r²SCAN predicts that trigonal LaTiTeO6 (P312) has a field gradient Vzz (La) of -5.66 ×10²¹ V/m², a field gradient's asymmetry (La) of 0.00, a quadrupole coupling size (La) of 28.2 MHz, a highest NQR line (La) of 6.04 MHz, a field gradient Vzz (Ti) of 1.00 ×10²¹ V/m² and a field gradient's asymmetry (Ti) of 0.00.
r²SCAN predicts that VFe2Rh5 (Pbam) has a field gradient Vzz (V) of 1.96 ×10²¹ V/m², a field gradient's asymmetry (V) of 0.20, a quadrupole coupling size (V) of 2.46 MHz, a highest NQR line (V) of 0.525 MHz, a field gradient Vzz (Fe) of 1.69 ×10²¹ V/m² and a field gradient's asymmetry (Fe) of 0.69.